| Compound | Space group | System | Functional | Remark | Result |
|---|---|---|---|---|---|
| reaction Ir(EtCp)(cod)* → Ir(cod)* + (EtCp)* on Ir(111) precovered with 3.7 CO per nm² | - | 1.61 nm² cell, cod: 1,5-cyclooctadiene | RPBE//rev-vdW-DF2 | the barrier may be too high, as the path starts above the reactants' lowest state; DFT didn't follow the whole path; the reactant is unbound in this method, so this means little | reaction barrier measured from the adsorbed reactant 1.55 eV |
| monoclinic hafnia | - | yttrium-tin pair (Y_{Hf}–Sn_{Hf}), charge 0, spin 1/2, about C1 symmetry, nucleus: Y with 7 O at 2.15 to 2.39 Å, part of the defect, 4.5 Å from the atom with the most spin | DD-PBE0 on HSE06 geometries | the isotropic part lacks core polarization | isotropic hyperfine constant a of yttrium-89 -10.9 MHz; anisotropic ⁸⁹Y hyperfine parameter b (A∥ = a + 2b) -2.65 MHz |
| reconstructed amorphous SiO2 with F | - | one impact of a neutral 25 eV F atom, incidence along the surface normal, lateral distance 0.56 Å to the F atom 1.4 Å below the top and 0.92 Å to the Si atom 2.3 Å below the top, slab temperature 0 K | r2SCAN molecular dynamics | the slab is thin for this impact; one trajectory, not a mean; a learned potential made the glass | kinetic energy of the remaining atoms at the end of the simulation (236 fs) 6.58 eV; potential energy change at the end of the simulation (236 fs) 9.97 eV; energy dissipated by the damping representing the surrounding solid by the end of the 236 fs run 7.42 eV |
| the first intermediate in the aqueous cleavage of the Si-Si bond of SiF3-SiH2PH2 (a cluster model of phosphorus-doped silicon) by HF2⁻ | - | 3 further explicit waters, etchant at 1 mol/L, associative path; at this point: adduct | B3LYP-D4/C-PCM | - | interatomic distance r(Si-Si) for the bond to the departing group 2.341 Å |
| diamond (carbon) | - | silicon-vacancy complex (Vac_{C}–Si_{C}), net magnetization 2 μB (q = 0), 1 μB (q = -1) | HSE | - | (0/1-) level relative to the valence band maximum 1.43 eV; (0/1-) level's depth below the conduction band minimum 3.86 eV |
| HfSiO4 | I41/amd | Mn on Hf's site, charge -2, spin 5/2, about D2d symmetry, nucleus: Mn with 8 O at 2.17 to 2.42 Å, part of the defect and with the most spin | DD-PBE0 on HSE06 geometries | not checked against measurements | e²Qq/h (⁵⁵Mn) 32.3 MHz |
| amorphous InGaO_x (In/Ga = 2/1) | - | O atom (bonded to 2 In and 1 Ga; 3.87 Å from the defect) at interstitial H (charge +1; as a hydroxyl; nearest metals Ga at 2.4 Å, In at 2.6 Å, Ga at 2.7 Å, In at 2.7 Å and Ga at 2.8 Å) | r²SCAN | such values missed their lab check; a learned potential made the glass | ¹⁷O quadrupole coupling constant (C_Q) 5.68 MHz; asymmetry parameter η of the electric field gradient tensor 0.12 |
| gas-phase oxygen atom transfer reaction PtCl2(CO)2 + N2O → PtOCl2(CO)2 + N2 | - | - | ωB97M-V on a saddle from the learned potential OrbMol-v2 | not checked against measurements; DFT didn't confirm this saddle; strong spin-orbit coupling is left out; a far lower saddle may exist | electronic energy of the singlet transition state relative to the separated reactants 245.1 kJ/mol |
| Au_n cluster (n = 6) adsorbed on a 1T-phase SnS2 monolayer | - | adsorbed without reacting with the surface | rev-vdW-DF2 | the same calculation in r2SCAN+rVV10 missed its lab check | heaped or upright minus flat-lying energy difference -0.11 eV |
| gaseous sulfuryl chloride (SO2Cl2) | - | S atom (bonded to 2 O and 2 Cl), one molecule in free space | CCSD(T) with a fixed core hole on r2SCAN+rVV10 geometries | - | shift in S 2p3/2 core ionisation energy relative to sulfur attached to 2 H in H2S gas 5.85 eV |
| aqueous cleavage of the Si-O bond of Si(OH)3-OPO(OH)2 (a cluster model of phosphosilicate glass) by HF with H3PO4 | - | associative reaction path, 1 M etchant as a preformed complex, 3 added explicit waters | ωB97M-V/SMD//B3LYP-D4 | this method missed its lab check | Δ‡G at 25 °C (greatest increase from the reactants or any preceding local minimum) 43.5 kJ/mol; log10 of the Eyring rate constant per bond (s⁻¹) at 25 °C and 1 M preassociated etchant 5.2 |
| the gas-phase protolysis NbI5 + HN(CH3)2 → Nb(N(CH3)2)I4 + HI | - | - | transition-state theory with Eckart tunneling on r2SCAN-D4//ωB97X-D3(BJ) | the same calculation in ωB97M-V missed its lab check on rates; one step's saddle wasn't found in DFT | log₁₀ of the rate coefficient in cm³ molecule⁻¹ s⁻¹ at 100 °C in the high-pressure limit -15.2; log₁₀ of the rate coefficient in cm³ molecule⁻¹ s⁻¹ at 200 °C in the high-pressure limit -15.1; log₁₀ of the rate coefficient in cm³ molecule⁻¹ s⁻¹ at 300 °C in the high-pressure limit -14.9; log₁₀ of the rate coefficient in cm³ molecule⁻¹ s⁻¹ at 400 °C in the high-pressure limit -14.8 |